Computed values

Task: estimate the BEEF-vdW result for MgInIBrCl (space group Pmmm, orthorhombic) (remark: doubtful: the cell and its end members may not have kept one structure).
Answer: energy of mixing ΔE_mix (reference states: MgInBr2Cl and MgInI2Cl, both in space group P4/mmm) 4.054 meV per atom